compound  symmetry  method  remark  magnetization M [μ_B/atom]
In₃₂RuAs₇P₂₄  P1, No. 1  r2SCAN+rVV10  the magnetic order is undecided  0.0